Relaxed structures from a DFT study of these cases:
- an O vacancy with added H and F near the interface of amorphous HfO2 on amorphous InGaZnO4
- an O vacancy near the interface of amorphous HfO2 on amorphous InGaZnO4

They can include metastable forms and reference structures, such as a clean host or a free molecule. Learned potentials proposed many of the starting structures, and made any amorphous part.

A periodic cell (FGa20HHf40In20O159Zn20, charge +2), relaxed in HSE06:
261
Lattice="11 0 0 0 11 0 0 0 26.3517" pbc="T T T"
O 7.976 1.128 0.021
O 6.079 8.477 0.139
In 1.692 9.356 0.307
O 5.176 0.167 0.533
O 4.338 5.848 0.483
Ga 0.784 4.347 0.724
O 3.43 8.355 0.73
O 10.334 5.626 0.877
In 9.647 2.081 0.981
Zn 5.205 2.108 1.074
O 0.148 8.005 1.132
O 7.701 9.853 1.482
O 7.175 5.434 1.634
Zn 6.949 7.484 1.612
In 4.849 9.626 1.871
In 9.694 9.55 1.933
O 0.721 10.328 1.895
Zn 7.273 0.646 2.044
In 1.885 1.055 1.979
O 0.687 2.825 1.97
O 1.801 5.38 1.972
Ga 8.967 5.523 2.244
O 3.618 2.18 2.261
In 3.604 6.652 2.311
O 8.752 7.474 2.325
O 6.617 2.441 2.408
Ga 0.616 6.784 2.459
O 9.257 0.865 2.702
O 9.219 3.686 2.665
O 5.354 7.791 2.801
Zn 2.933 3.826 2.903
Zn 6.2 4.252 2.904
O 3.196 10.46 2.872
O 1.944 7.848 3.113
O 5.867 10.875 3.405
O 4.498 4.913 3.457
O 10.439 5.949 3.632
Ga 1.608 9.633 3.611
Zn 4.239 0.953 3.753
In 0.084 3.873 3.809
Zn 8.139 2.472 3.884
O 10.313 9.297 3.965
O 1.217 0.623 4.13
O 7.646 5.997 4.521
In 9.109 7.603 4.542
In 10.192 0.388 4.636
O 1.976 4.056 4.58
In 5.793 7.222 4.77
O 3.67 6.854 4.913
Ga 6.848 10.399 4.858
O 7.294 8.669 4.986
O 6.76 3.29 5.06
O 10.209 2.648 5.205
O 8.174 0.687 5.257
O 3.736 1.722 5.431
O 2.052 9.432 5.449
In 3.633 4.853 5.546
Ga 7.248 4.834 5.897
In 2.026 0.621 6.115
Zn 5.429 2.17 6.094
Ga 2.999 8.019 6.126
O 5.976 0.085 6.341
O 5.627 5.643 6.3
O 9.914 7.498 6.477
O 10.965 10.74 6.512
O 4.756 8.467 6.705
Zn 0.388 8.785 6.771
Ga 10.638 3.044 6.955
Ga 7.736 0.972 7.108
O 0.069 4.756 7.44
O 8.322 4.895 7.398
O 1.829 7.413 7.382
Ga 4.881 10.133 7.474
O 1.003 1.918 7.612
O 3.303 4.509 7.561
Ga 9.76 6.082 7.588
O 6.47 2.237 7.723
Zn 5.54 6.969 7.74
O 3.142 10.694 7.705
O 9.197 2.162 7.774
Zn 1.746 5.596 8.083
O 8.453 10.593 8.095
In 10.398 0.375 8.435
O 7.183 7.275 8.692
O 0.6 9.521 8.835
In 7.807 3.453 8.92
O 5.744 10.38 9.052
Zn 2.027 2.249 9.176
Ga 4.204 4.521 9.252
O 4.513 6.419 9.271
O 10.243 6.654 9.332
In 7.562 9.179 9.265
Ga 2.379 9.979 9.255
Zn 5.512 1.377 9.448
O 3.936 2.678 9.555
O 6.109 4.465 10.013
O 3.633 8.884 10.013
O 2.409 5.375 10.119
Ga 10.898 8.311 10.051
O 2.174 0.457 10.274
O 7.195 1.939 10.27
O 10.123 0.897 10.392
In 6.336 6.578 10.537
Ga 3.161 7.119 10.543
O 9.007 3.951 10.608
O 9.28 9.007 10.597
Ga 9.625 5.672 10.777
O 1.354 2.735 10.969
O 1.389 7.872 11.053
O 6.495 8.748 11.096
Ga 4.928 9.828 11.082
O 5.054 0.654 11.3
In 8.355 0.66 11.338
Zn 0.67 0.586 11.545
In 3.404 1.829 11.562
Ga 1.709 4.395 11.63
O 8.177 6.412 11.618
Zn 6.805 3.338 11.677
O 10.992 5.19 11.912
O 4.565 6.717 11.881
O 3.478 3.889 12.187
In 9.873 3.232 12.46
In 8.57 8.418 12.517
O 0.334 9.937 12.567
O 4.26 9.4 12.773
O 7.964 2.156 12.864
Ga 4.486 5.195 12.868
Ga 1.069 8.304 12.926
O 8.104 10.486 12.981
O 10.741 1.525 13.185
O 6.219 4.508 13.158
O 2.628 0.993 13.291
O 2.026 6.684 13.406
O 10.397 7.481 13.352
Zn 5.549 8.231 13.448
O 1.123 3.896 13.61
Zn 7.772 5.778 13.704
O 7.248 7.604 13.854
Zn 10.263 10.659 13.925
O 9.362 4.594 14.014
Hf 0.232 5.734 14.104
Zn 3.315 10.326 14.122
Hf 1.387 2.066 14.403
Hf 7.438 0.92 14.555
O 4.281 5.463 14.707
O 1.901 8.834 14.743
O 5.671 2.164 14.884
Hf 3.037 7.117 15.202
Hf 5.676 4.13 15.327
O 4.755 8.197 15.31
O 8.964 10.81 15.368
O 0.673 0.282 15.508
O 8.415 2.304 15.694
O 6.118 10.797 15.696
O 2.816 2.487 15.818
O 7.283 5.182 15.846
O 1.657 5.718 15.767
O 0.054 2.726 15.927
O 10.212 5.967 15.922
O 3.386 10.737 16.044
Hf 9.309 4.149 16.173
Hf 4.595 1.282 16.458
Hf 9.982 1.074 16.55
Hf 5.909 9.006 16.73
Hf 1.429 9.742 16.665
O 7.658 8.054 16.846
O 5.088 3.661 17.112
O 2.52 7.782 17.147
O 10.902 8.254 17.059
Hf 1.801 3.139 17.45
Hf 0.622 6.4 17.388
O 0.092 4.308 17.637
Hf 7.112 6.214 17.796
O 5.318 7.229 17.799
O 10.549 10.569 17.816
O 8.547 4.626 17.927
O 5.874 1.257 18.032
Hf 9.178 8.815 18.089
O 9.417 1.99 18.268
O 3.463 2.085 18.291
O 2.319 5.072 18.447
H 3.23 5.395 18.404
O 2.367 10.161 18.353
O 5.21 9.683 18.547
O 8.041 10.415 18.505
O 1.048 1.83 18.652
Hf 3.56 8.349 18.959
Hf 5.266 2.959 19.098
F 6.136 4.962 19.139
O 8.301 7.169 19.094
Hf 10.012 3.778 19.3
O 10.739 6.077 19.31
Hf 9.785 0.436 19.628
O 1.584 7.867 19.633
Hf 6.398 0.11 19.734
Hf 2.638 0.71 19.689
O 9.998 8.995 19.957
O 6.933 2.421 20.136
O 3.72 6.636 20.149
O 4.646 1.195 20.367
Hf 1.576 5.928 20.423
O 8.737 4.727 20.502
O 0.657 0.11 20.602
O 3.259 9.735 20.584
O 9.894 2.187 20.709
O 0.647 4.068 20.651
O 4.436 3.81 20.786
O 8.2 0.124 20.888
Hf 9.331 6.639 20.863
Hf 0.755 9.111 21.07
O 2.394 1.97 21.362
O 6.046 9.874 21.437
Hf 7.524 3.561 21.678
O 0.203 7.04 21.728
Hf 4.486 5.641 21.834
O 7.991 7.809 21.804
Hf 0.52 2.318 21.864
O 6.482 5.259 22.122
O 2.404 5.804 22.223
Hf 4.195 2.312 22.349
Hf 4.22 9.362 22.372
Hf 7.972 9.741 22.354
O 2.123 8.712 22.595
O 10.141 9.522 22.567
O 8.929 5.63 22.808
O 5.013 7.446 22.771
O 4.134 0.283 22.909
O 6.22 2.456 22.893
O 8.809 2.868 23.1
O 4.117 4.227 23.286
O 0.638 0.849 23.439
O 0.454 3.429 23.527
Hf 7.232 6.741 23.479
Hf 1.495 7.041 23.544
O 8.553 0.106 23.96
O 7.183 8.78 24.043
O 3.244 2.089 24.33
Hf 9.688 4.421 24.268
Hf 10.452 10.424 24.367
Hf 7.476 1.94 24.473
O 6.153 0.376 24.638
O 0.049 6.055 24.599
O 4.008 9.323 24.557
O 2.956 6.445 24.736
O 5.806 5.976 24.817
O 0.639 8.658 24.922
Hf 4.151 0.306 24.991
Hf 1.202 2.071 25.011
O 8.441 6.427 25.189
O 8.102 3.704 25.334
Hf 3.918 4.452 25.275
Hf 4.556 7.508 25.461
O 9.293 9.254 25.809
Hf 7.32 10.041 25.77
O 10.834 0.774 25.908
O 5.412 3.264 25.909
O 10.648 3.328 25.917
Hf 10.096 7.289 25.867
O 2.185 3.738 26.015
O 2.39 0.397 26.18
Zn 6.785 4.849 26.175

A periodic cell (FGa20HHf40In20O159Zn20), relaxed in HSE06:
261
Lattice="11 0 0 0 11 0 0 0 26.3517" pbc="T T T"
O 8.016 1.082 0.047
O 6.106 8.47 0.124
In 1.737 9.332 0.288
O 4.387 5.838 0.471
O 5.198 0.178 0.569
Ga 0.835 4.333 0.724
O 3.471 8.332 0.716
O 10.4 5.617 0.914
In 9.667 2.094 0.955
Zn 5.231 2.108 1.091
O 0.194 7.987 1.139
O 7.718 9.819 1.51
O 7.21 5.417 1.636
Zn 6.981 7.466 1.583
In 9.729 9.533 1.902
In 4.878 9.604 1.859
O 0.755 10.307 1.887
Zn 7.3 0.632 2.038
In 1.909 1.043 1.961
O 0.722 2.821 1.983
O 1.85 5.367 1.979
Ga 9.001 5.513 2.242
O 3.639 2.174 2.274
In 3.634 6.652 2.267
O 8.778 7.452 2.334
O 6.638 2.432 2.434
Ga 0.645 6.759 2.464
O 9.282 0.868 2.69
O 9.241 3.678 2.663
O 5.386 7.773 2.789
Zn 2.958 3.821 2.914
Zn 6.217 4.253 2.895
O 3.221 10.444 2.869
O 1.972 7.832 3.118
O 5.883 10.862 3.404
O 4.521 4.919 3.465
O 10.469 5.936 3.649
Ga 1.629 9.623 3.596
Zn 4.255 0.932 3.752
In 0.103 3.857 3.808
Zn 8.152 2.469 3.885
O 10.321 9.291 3.951
O 1.224 0.625 4.117
O 7.655 5.991 4.533
In 9.118 7.6 4.531
In 10.194 0.38 4.612
O 1.992 4.052 4.588
In 5.806 7.212 4.759
O 3.69 6.87 4.925
Ga 6.854 10.394 4.864
O 7.299 8.663 4.996
O 6.771 3.287 5.072
O 10.206 2.648 5.203
O 8.176 0.687 5.253
O 3.738 1.711 5.425
O 2.057 9.441 5.439
In 3.636 4.873 5.55
Ga 7.247 4.833 5.909
In 2.016 0.631 6.105
Zn 5.421 2.181 6.091
Ga 3.005 8.035 6.128
O 5.968 0.095 6.335
O 5.629 5.649 6.306
O 9.909 7.499 6.47
O 10.958 10.738 6.492
O 4.746 8.497 6.72
Zn 0.383 8.785 6.765
Ga 10.619 3.052 6.955
Ga 7.714 0.986 7.105
O 0.054 4.765 7.434
O 8.31 4.903 7.414
O 1.817 7.417 7.359
Ga 4.862 10.165 7.484
O 0.988 1.926 7.596
O 3.29 4.523 7.556
Ga 9.744 6.092 7.594
O 6.45 2.252 7.726
Zn 5.531 6.989 7.736
O 3.117 10.716 7.709
O 9.174 2.174 7.768
Zn 1.73 5.609 8.088
O 8.426 10.587 8.064
In 10.37 0.369 8.406
O 7.162 7.305 8.691
O 0.574 9.523 8.818
In 7.779 3.462 8.939
O 5.721 10.432 9.057
Zn 1.996 2.278 9.172
Ga 4.18 4.549 9.258
O 4.479 6.45 9.255
O 10.207 6.667 9.332
In 7.523 9.213 9.283
Ga 2.342 10.009 9.262
Zn 5.462 1.416 9.485
O 3.9 2.712 9.57
O 6.078 4.496 10.007
O 3.6 8.918 10.012
O 2.374 5.41 10.098
Ga 10.859 8.331 10.052
O 2.119 0.487 10.273
O 10.093 0.894 10.346
O 7.153 1.963 10.29
In 6.289 6.613 10.539
Ga 3.125 7.147 10.542
O 8.966 3.967 10.629
O 9.238 9.016 10.59
Ga 9.568 5.696 10.783
O 1.315 2.799 10.933
O 1.356 7.9 11.034
O 6.421 8.76 11.076
Ga 4.88 9.863 11.099
O 4.954 0.692 11.307
In 8.365 0.715 11.361
Zn 0.624 0.607 11.544
In 3.315 1.881 11.608
Ga 1.652 4.451 11.627
O 8.126 6.456 11.609
Zn 6.784 3.371 11.701
O 10.951 5.251 11.9
O 4.516 6.741 11.868
O 3.404 3.945 12.199
In 9.875 3.262 12.508
In 8.553 8.465 12.538
O 0.248 9.916 12.518
O 4.214 9.441 12.789
O 7.934 2.188 12.881
Ga 4.418 5.244 12.89
Ga 1.025 8.304 12.922
O 7.902 10.489 12.902
O 10.715 1.505 13.093
O 6.147 4.532 13.164
O 2.522 1.082 13.342
O 1.988 6.687 13.361
O 10.343 7.506 13.371
Zn 5.535 8.323 13.487
O 0.998 3.904 13.604
Zn 7.683 5.804 13.678
O 7.218 7.636 13.858
Zn 10.321 10.703 13.949
O 9.246 4.64 13.974
Hf 0.171 5.756 14.121
Zn 3.193 10.38 14.085
Hf 7.307 0.907 14.51
Hf 1.294 2.128 14.559
O 4.223 5.474 14.726
O 1.845 8.861 14.688
O 5.515 2.142 14.798
Hf 3.001 7.182 15.193
Hf 5.563 4.087 15.344
O 4.774 8.183 15.326
O 8.872 10.794 15.254
O 0.575 0.304 15.511
O 10.605 2.673 15.638
O 1.596 5.822 15.7
O 6.04 10.757 15.675
O 8.114 2.242 15.788
O 7.171 5.117 15.906
O 10.139 5.874 15.925
O 2.607 2.619 15.968
O 3.258 10.761 16.003
Hf 9.175 4.091 16.117
Hf 4.563 1.205 16.445
Hf 9.812 1.038 16.512
Hf 5.959 8.954 16.748
Hf 1.405 9.75 16.711
O 7.719 8.001 16.852
O 4.87 3.527 17.072
O 2.594 7.908 17.097
O 10.927 8.193 17.104
Hf 0.584 6.253 17.399
O 0.184 4.125 17.573
Hf 7.164 6.19 17.828
O 5.387 7.225 17.823
O 10.58 10.574 17.771
Hf 2.183 3.34 17.854
O 8.614 4.615 17.947
O 5.939 1.24 17.98
Hf 9.232 8.768 18.115
O 3.518 1.683 18.174
O 9.476 1.939 18.28
O 2.172 5.382 18.429
O 2.306 10.141 18.409
O 8.065 10.383 18.446
O 5.194 9.69 18.505
Hf 3.598 8.299 18.94
O 1.204 2.051 18.99
F 6.148 4.824 18.995
Hf 5.194 2.86 19.072
O 8.332 7.156 19.151
H 3.408 3.688 19.334
Hf 10.085 3.713 19.28
O 10.706 6.013 19.334
Hf 9.861 0.384 19.638
Hf 6.466 0.131 19.695
Hf 2.678 0.664 19.736
O 1.643 7.853 19.668
O 10.08 9.095 19.938
O 6.968 2.257 20.062
Hf 1.627 5.899 20.343
O 3.913 6.738 20.27
O 4.665 1.18 20.375
O 8.74 4.614 20.564
O 3.283 9.712 20.61
O 0.723 0.11 20.674
O 9.953 2.12 20.708
O 0.634 4.095 20.73
O 8.254 0.07 20.857
Hf 9.357 6.515 20.916
O 5.054 3.748 21.035
Hf 0.827 9.085 21.079
O 2.509 2.016 21.428
O 6.086 9.857 21.441
Hf 7.296 3.529 21.579
O 0.237 7.038 21.72
Hf 0.598 2.287 21.796
O 8.057 7.804 21.809
Hf 4.582 5.684 21.89
O 6.597 5.39 22.169
O 2.474 5.762 22.177
Hf 8.027 9.723 22.335
Hf 4.261 2.292 22.41
Hf 4.265 9.353 22.369
O 2.174 8.671 22.625
O 10.184 9.508 22.581
O 4.18 0.26 22.937
O 9.061 5.729 22.886
O 5.031 7.452 22.946
O 6.254 2.358 22.973
O 8.719 2.964 23.039
O 4.148 4.225 23.318
O 0.723 0.805 23.451
O 0.457 3.354 23.517
Hf 7.343 6.763 23.537
Hf 1.54 6.968 23.493
O 8.628 0.124 23.952
O 7.281 8.79 24.062
Hf 9.738 4.357 24.22
O 3.321 2.078 24.388
Hf 10.518 10.405 24.355
Hf 7.555 1.91 24.462
O 0.121 6.002 24.621
O 4.028 9.324 24.581
O 6.215 0.334 24.673
O 2.996 6.404 24.735
O 5.897 5.948 24.84
O 0.68 8.628 24.919
Hf 4.21 0.285 25.017
Hf 1.249 2.05 25.003
Hf 3.967 4.427 25.297
O 8.484 6.421 25.278
O 8.221 3.629 25.405
Hf 4.606 7.482 25.39
O 9.361 9.251 25.849
Hf 7.382 10.019 25.786
O 10.874 0.778 25.91
O 5.479 3.26 25.939
O 10.72 3.325 25.916
Hf 10.174 7.258 25.864
O 2.241 3.709 26.039
O 2.428 0.372 26.195
Zn 6.872 4.811 26.165

A periodic cell (FGa20HHf40In20O159Zn20), relaxed in HSE06:
261
Lattice="11 0 0 0 11 0 0 0 26.3517" pbc="T T T"
O 7.929 1.061 0.038
O 6.087 8.445 0.077
In 1.724 9.369 0.244
O 4.369 5.79 0.448
O 5.185 0.139 0.504
Ga 0.874 4.377 0.723
O 3.437 8.335 0.697
In 9.551 2.199 0.882
O 10.413 5.666 0.925
Zn 5.238 2.078 1.021
O 0.183 8.036 1.119
O 7.674 9.805 1.516
Zn 6.984 7.512 1.573
O 7.2 5.443 1.66
In 4.845 9.608 1.831
In 1.894 1.077 1.939
In 9.713 9.596 1.873
O 0.75 10.344 1.856
Zn 7.286 0.626 2.042
O 0.777 2.882 1.998
O 1.854 5.409 1.982
O 3.66 2.18 2.23
Ga 8.999 5.542 2.241
In 3.626 6.654 2.229
O 8.783 7.476 2.321
O 6.641 2.451 2.366
Ga 0.627 6.794 2.44
O 9.246 3.7 2.636
O 9.267 0.911 2.651
O 5.368 7.784 2.769
O 3.207 10.467 2.846
Zn 2.949 3.818 2.889
Zn 6.195 4.25 2.871
O 1.957 7.855 3.111
O 5.869 10.879 3.388
O 4.514 4.918 3.454
O 10.467 5.958 3.648
Ga 1.622 9.642 3.575
Zn 4.241 0.951 3.727
Zn 8.154 2.479 3.837
In 0.108 3.881 3.8
O 10.307 9.324 3.927
O 1.224 0.628 4.112
O 7.666 6.002 4.529
In 9.121 7.622 4.518
In 10.196 0.401 4.598
O 2.001 4.042 4.582
In 5.802 7.203 4.733
Ga 6.852 10.395 4.834
O 3.687 6.861 4.915
O 6.784 3.278 5.046
O 7.29 8.664 4.976
O 8.183 0.678 5.237
O 10.213 2.657 5.191
O 3.742 1.7 5.421
O 2.056 9.442 5.431
In 3.644 4.861 5.534
Ga 7.258 4.826 5.886
In 2.021 0.616 6.102
Zn 5.438 2.167 6.071
Ga 3.003 8.029 6.111
O 5.979 0.091 6.313
O 5.636 5.634 6.288
O 9.912 7.505 6.468
O 10.961 10.745 6.497
O 4.751 8.479 6.704
Zn 0.388 8.792 6.759
Ga 10.63 3.043 6.945
Ga 7.735 0.97 7.088
O 0.066 4.758 7.418
O 8.319 4.89 7.398
O 1.825 7.413 7.359
O 3.303 4.497 7.548
Ga 4.88 10.149 7.455
O 0.995 1.917 7.605
Ga 9.755 6.083 7.577
O 6.469 2.235 7.711
Zn 5.538 6.97 7.721
O 3.136 10.696 7.71
O 9.191 2.163 7.771
Zn 1.748 5.593 8.062
O 8.452 10.585 8.067
In 10.388 0.369 8.431
O 7.165 7.278 8.693
O 0.601 9.515 8.829
In 7.779 3.451 8.924
O 5.751 10.403 9.018
Zn 2.015 2.252 9.17
Ga 4.19 4.526 9.25
O 4.481 6.434 9.234
O 10.228 6.639 9.325
In 7.54 9.19 9.252
Ga 2.382 9.982 9.267
Zn 5.482 1.358 9.462
O 3.924 2.673 9.56
O 6.085 4.482 10.005
Ga 10.886 8.3 10.038
O 2.393 5.357 10.094
O 3.619 8.9 10.073
O 2.128 0.457 10.277
O 7.143 1.96 10.29
O 10.074 0.882 10.392
In 6.296 6.6 10.548
Ga 3.139 7.105 10.535
O 8.98 3.94 10.616
O 9.267 8.995 10.571
Ga 9.6 5.666 10.781
O 1.337 2.736 10.953
O 1.368 7.855 11.043
O 6.488 8.758 11.077
Ga 4.913 9.788 11.182
O 4.999 0.623 11.309
In 8.305 0.681 11.361
Zn 0.624 0.566 11.552
In 3.363 1.83 11.571
Ga 1.692 4.392 11.627
O 8.149 6.41 11.606
Zn 6.775 3.378 11.701
O 4.516 6.692 11.834
O 10.981 5.183 11.895
O 3.455 3.893 12.197
In 9.86 3.22 12.469
In 8.557 8.426 12.491
O 0.281 9.902 12.561
O 7.897 2.159 12.892
Ga 4.435 5.227 12.894
Ga 1.035 8.265 12.932
O 4.312 9.388 12.892
O 8.019 10.484 12.971
O 10.723 1.508 13.175
O 6.168 4.529 13.186
O 2.591 0.981 13.298
O 10.365 7.45 13.341
O 2.009 6.666 13.413
O 1.092 3.857 13.596
Zn 7.761 5.788 13.739
Zn 5.609 8.371 13.762
O 7.281 7.625 13.855
Zn 10.246 10.659 13.942
O 9.348 4.568 13.99
Hf 0.215 5.704 14.11
Zn 3.212 10.301 14.138
Hf 1.372 2.057 14.452
Hf 7.355 0.925 14.586
O 4.25 5.503 14.729
O 1.853 8.818 14.726
O 5.582 2.229 15.061
Hf 3.007 7.153 15.282
O 8.883 10.83 15.338
Hf 5.642 4.205 15.39
O 0.592 0.254 15.502
O 4.765 8.179 15.517
O 8.356 2.3 15.711
O 1.607 5.696 15.748
O 6.013 10.781 15.684
O 2.808 2.554 15.84
O 7.317 5.184 15.752
O 0.019 2.724 15.916
O 10.158 5.929 15.901
O 3.22 10.734 16.045
Hf 9.203 4.167 16.191
Hf 9.916 1.083 16.536
Hf 4.473 1.185 16.491
Hf 1.323 9.676 16.713
O 7.608 7.798 16.854
Hf 6.024 9.06 16.967
O 10.817 8.192 17.106
O 2.436 7.818 17.151
O 5.379 4.328 17.34
Hf 0.548 6.302 17.404
Hf 1.692 3.238 17.479
O 10.796 4.232 17.658
O 10.369 10.527 17.756
O 5.88 1.462 17.949
Hf 6.923 6.062 17.888
O 8.328 4.518 17.978
O 5.282 7.422 18.087
Hf 9.06 8.653 18.126
O 7.551 10.025 18.241
O 9.339 1.873 18.308
O 3.48 2.264 18.252
O 1.966 5.047 18.376
O 2.178 10.206 18.393
O 4.942 10.003 18.481
O 1.011 1.833 18.667
Hf 5.308 3.11 19.066
Hf 3.623 8.463 19.066
O 8.206 7.078 19.177
O 10.65 6.135 19.34
Hf 9.794 3.671 19.358
H 6.279 4.999 19.455
Hf 9.98 0.367 19.639
Hf 6.381 0.224 19.663
Hf 2.643 0.781 19.682
O 1.78 7.74 19.746
O 10.092 9.097 19.88
O 6.983 2.378 20.039
F 3.618 5.487 19.98
O 4.628 1.266 20.321
Hf 1.495 5.748 20.328
O 8.247 0.005 20.611
O 3.065 9.928 20.628
O 0.731 0.182 20.703
O 0.463 4.032 20.683
O 8.669 4.674 20.653
O 9.88 2.084 20.763
O 4.374 7.739 20.804
Hf 9.289 6.604 20.947
O 5.013 3.764 21.021
Hf 0.887 9.088 21.045
O 2.422 2.172 21.274
O 6.065 10.035 21.44
Hf 7.169 3.632 21.634
O 0.184 7.087 21.729
Hf 0.522 2.263 21.849
Hf 4.531 5.819 21.815
O 7.991 7.894 21.804
O 2.442 5.907 22.122
O 6.514 5.487 22.173
Hf 4.236 9.28 22.286
Hf 7.987 9.826 22.29
Hf 4.187 2.301 22.358
O 10.145 9.627 22.528
O 2.138 8.709 22.627
O 4.074 0.275 22.864
O 6.158 2.367 22.941
O 8.998 5.818 22.92
O 8.55 3.11 23.129
O 4.107 4.308 23.246
O 5.061 7.473 23.19
O 0.712 0.849 23.457
O 0.363 3.394 23.512
Hf 1.487 7.019 23.501
Hf 7.276 6.837 23.569
O 8.579 0.249 23.895
O 7.331 8.863 24.045
O 3.279 2.14 24.319
Hf 9.679 4.425 24.273
Hf 10.434 10.475 24.336
Hf 7.403 1.988 24.524
O 6.154 0.334 24.611
O 0.068 6.052 24.627
O 3.961 9.336 24.563
O 2.936 6.4 24.728
Hf 4.153 0.286 24.922
O 5.893 5.878 24.868
O 0.619 8.678 24.895
Hf 1.22 2.101 25.021
Hf 4.009 4.401 25.229
O 8.446 6.415 25.318
Hf 4.565 7.463 25.354
O 8.284 3.589 25.586
O 5.555 3.149 25.785
O 9.317 9.312 25.848
Hf 7.303 10.046 25.78
O 10.801 0.856 25.89
O 10.753 3.397 25.927
Hf 10.133 7.313 25.872
O 2.272 3.724 26.029
O 2.386 0.432 26.148
Zn 6.901 4.848 26.192
